With HSE, we obtain for Hf3TiIn (Imm2, #44) a bulk modulus of 110 GPa. Calculations on Cd4Hg2S3TeSe2 (Cm, #8) (-2.4% biaxial strain in the (001) plane) with r²SCAN yield an E_strain of 8.464 meV/atom and an average of the two in-plane principal stresses (tension taken as positive) of -2.021 GPa. With GGA-PBEsol, we obtain for Ta2Si3C5 (P3m1, #156) (remark: without LO-TO splitting) a highest phonon wavenumber at q = 0 (without LO–TO splitting) of 797 cm⁻¹. Calculations on Hg2Zn4SeTe5 (P3m1, #156) with GGA-PBEsol yield a lowest ω_opt(Γ) (< 0 if imaginary) of 18.57 cm⁻¹. Calculations on Hf3C2F (P-3m1) (on the lattice of Hf3C2N) with SevenNet-0 (machine-learned potential) (remark: without LO-TO splitting) yield a highest phonon wavenumber at q = 0 (without LO–TO splitting) of 586 cm⁻¹. With HSE, we obtain for CaV2Ga4 (I4/mmm) a theoretical band gap E_g of 0.00 eV. Calculations on In2Ga2AsSb3 (Cm, #8) (at 3 GPa) with DD-RSH-CAM yield a theoretical band gap E_g of 0.70 eV. Calculations on RaAu2Cl6 (Immm, #71) with GGA-PBEsol yield a bulk modulus of 32 GPa. With rev-vdW-DF2, we obtain for Hf2PdAg (P4/mmm, #123) a cell volume per atom of 18.8 Å3/atom. With GGA-PBEsol, we obtain for CuAu-ordered GaAlAs2 (P-4m2) (-2.25% biaxial strain in the (100) plane) a lowest ω_opt(Γ) (< 0 if imaginary) of 75.15 cm⁻¹, a direction-averaged lattice contribution to the thermal conductivity at 300 K of 35.16 W/mK, a κ_ph(300 K) perpendicular to the c axis of 37.01 W/mK, a c-axis lattice thermal conductivity at 300 K of 31.47 W/mK and a lattice thermal conductivity (κ_xx + κ_yy + κ_zz)/3 at 300 K with one isotope per element of 35.61 W/mK. In the lab, unstrained Al0.5Ga0.5As (alloy, F-43m) shows a thermal conductivity of 11 W/(m K) (alloy). With GGA-PBEsol, we obtain for InGaSbAs (Cc, #9) a formation energy per atom of -0.16 eV/atom. Calculations on Zr5TiSn2 (I4/mmm) with OFR2 yield a near-Fermi-level density of states (DOS, window half-width ≈ 0.4 eV) of 1.240 states/eV per atom and a mixing energy relative to Ti3Sn and Zr3Sn in the Pm-3m structure of 18.72 meV/atom. With GGA-PBEsol, we obtain for InGaPSb (Cc) a highest Γ-point phonon frequency of the simulation cell of 344.9 cm⁻¹ and a mixing energy relative to In2PSb and Ga2PSb in the I-42d structure of 6.293 meV/atom. With r²SCAN, we obtain for GaAl2BN4 (I-42m, #121) (at 3 GPa) a cell volume per atom of 9.2 Å3/atom. Calculations on YTiInAl (P4mm, #99) with PBEsol+DMFT (remark: not the ground state) yield a highest long-lived on-site d-electron moment in the paramagnetic (PM) phase of 0.653 Bohr magnetons, a largest instantaneous d-shell moment m_inst of 1.754 Bohr magnetons and a ratio of the quasiparticle effective mass to the band mass of 1.570. With HSE, we obtain for Rh2InSn (P4/mmm, #123) (remark: doubtful) a mean Fermi velocity ⟨v_F⟩ of 6.749 10⁵ m/s.